Compound & Space group & Theory & Volume [Å³ per atom] \\
\hline
Sr2MgAg3In4 & P-4m2, No. 115 & r²SCAN & 26 \\